| Crystal | Symmetry | System | Theory | Density of states within about 0.4 eV of the Fermi level [states/eV per atom] |
|---|---|---|---|---|
| Nb9Mo7 | Pm-3m | Pb substituting for Mo (site 2 of 3), 1 in 14 | DFT-HSE06 | 0.595 |